{"compound": "Na2CuF4", "space_group": "P21/c", "method": "r2SCAN", "highest spin magnetic moment among all atomic sites [Bohr magnetons]": 0.758}
{"compound": "WRu3CoSi5", "space_group": "P4mm", "system": "Mn substituting for Ru (next to 1 Co, 4 Ru, 8 Si and 1 W), 1 in 12", "method": "r2SCAN+SOC", "electronic DOS in a window of about ±0.4 eV centered on the Fermi energy [states/eV per atom]": 0.444}
{"compound": "SrAuSbSe3", "space_group": "P21/m", "system": "(010) surface, 6.0 Å film", "method": "PBEsol", "avg. NN distance rNN [Å]": 2.626, "distance between the top and bottom atomic planes of the slab [Å]": 4.859, "minimum interatomic distance [Å]": 2.453}
{"compound": "cubic HfV2O7", "space_group": "Pa-3, No. 205", "system": "Re incorporated on the vanadium sublattice, 1 in 8", "method": "r2SCAN+D3(BJ)-ATM", "net magnetic moment of the simulation cell (spin only) [Bohr magnetons]": 2, "highest spin magnetic moment among all atomic sites [Bohr magnetons]": 0.606}
{"compound": "Pt4NiGa", "space_group": "Cmmm, No. 65", "method": "PBEsol+DMFT", "max. long-lived d moment (PM state) [Bohr magnetons]": 0.389, "maximum short-time (τ = 0) d-shell moment [Bohr magnetons]": 1.061, "effective mass enhancement": 1.469}
{"compound": "TlCdSbBr6", "space_group": "P312", "system": "(11-20) surface, 14.3 Å film", "method": "PBEsol", "surface energy per unit area [J/m^2]": 0.13}
{"compound": "C15 NbCr2", "system": "Cu incorporated on the Cr sublattice, 1 in 16", "method": "HSE06", "ΔE_sub [eV]": -0.19}
{"compound": "Pb7S2Se5", "space_group": "C2/m, No. 12", "system": "I incorporated on the S sublattice, 1 in 6", "method": "r2SCAN+SOC", "remark": "doubtful: it includes the strain energy of another functional's geometry", "ΔE_sub [eV]": 0.24}
{"compound": "Zn3HgV4O14", "space_group": "C2", "method": "PBEsol", "remark": "doubtful: the cell and its end members may not have kept one structure", "E_mix (ref. Zn2V2O7 and Hg2V2O7, both C2/m) [meV/atom]": 8.142}
{"compound": "SnPd7Te8", "space_group": "Cm, No. 8", "system": "far pair", "method": "PBEsol", "electronic DOS in a window of about ±0.4 eV centered on the Fermi energy [states/eV per atom]": 0.530}
{"compound": "Li2MnBr4", "space_group": "Cmmm", "system": "Cd substituting for Li, 1 in 8", "method": "MACE-MPA-0 (machine-learned potential)", "ΔE_sub [eV]": 2.36}
{"compound": "Al2AsSb", "space_group": "Cm, No. 8", "system": "Bi incorporated on the Sb sublattice (site 1 of 3), 1 in 8", "method": "r2SCAN+D3(BJ)", "electronic DOS in a window of about ±0.4 eV centered on the Fermi energy [states/eV per atom]": 0.282}
{"compound": "Au3Sb2", "space_group": "R-3m, No. 166", "method": "r2SCAN+SOC", "electronic DOS in a window of about ±0.4 eV centered on the Fermi energy [states/eV per atom]": 0.433}
{"compound": "Sn3Se4", "space_group": "C2/m, No. 12", "system": "(001) slab, 6.2 Å film", "method": "TM", "electron affinity (EA) [eV]": 3.95}
{"compound": "Nb5B2As", "space_group": "Fmmm, No. 69", "system": "neutral interstitial N atom, 32-atom cell, from the pure elements", "method": "rev-vdW-DF2", "remark": "doubtful: it includes the strain energy of another functional's geometry", "ΔEf [eV]": -0.50}
{"compound": "HgZnTe2", "space_group": "I-42d", "method": "SevenNet-0 (machine-learned potential)", "volume per atom [Å3/atom]": 32.9}
{"compound": "SmBi2O4Br", "space_group": "P4/mmm, No. 123", "system": "neutral Br antisite on the Bi site, 32-atom cell", "method": "PBEsol", "mean radial displacement of the defect's first coordination shell (positive outward) [Å]": 0.037, "largest atomic shift in the host crystal [Å]": 0.083}
{"compound": "Ga2SbS4", "space_group": "I4/m, No. 87", "system": "(100) slab, 10.8 Å film", "method": "PBEsol", "surface energy per unit area [J/m^2]": 0.23}
{"compound": "Sn4SSe7", "space_group": "Cm, No. 8", "method": "PET-OMat-S+D3(BJ) (machine-learned potential)", "bulk modulus B0 [GPa]": 36}
{"compound": "B4P2AsSb", "space_group": "R3m, No. 160", "system": "(11-20) slab, 6.7 Å film", "method": "HSE06", "electron affinity (EA) [eV]": 4.57}
{"compound": "Cd4As5P3", "space_group": "P1, No. 1", "method": "HSE06", "volumetric mass density [g/cm3]": 4.871, "avg. NN distance rNN [Å]": 2.404, "unit-cell edge length a [Å]": 5.444, "b [Å]": 5.598, "c-axis lattice parameter [Å]": 10.26, "mean P–neighbor distance (2 nearest neighbors) [Å]": 2.311}
{"compound": "TiMoN", "space_group": "I41md, No. 109", "system": "(110) slab, 5.9 Å film", "method": "r2SCAN", "surface energy per unit area [J/m^2]": 2.84}
{"compound": "Cu2HgGeS3Se", "space_group": "Cm, No. 8", "method": "MACE-MPA-0 (machine-learned potential)", "G_VRH [GPa]": 21.88, "Hill-averaged Young's modulus [GPa]": 58.65, "Voigt-Reuss-Hill Poisson ratio ν_VRH": 0.340, "longitudinal wave speed cL in a polycrystal [km/s]": 4.021, "transverse elastic wave velocity in the polycrystal [km/s]": 1.979, "Debye temperature from elastic constants [K]": 238.4}
{"compound": "InBiO2", "space_group": "P63/mmc, No. 194", "system": "(10-10) slab, 8.7 Å film", "method": "r2SCAN", "remark": "doubtful", "electronic DOS in a window of about ±0.2 eV centered on the Fermi energy [states/eV per atom]": 0.158}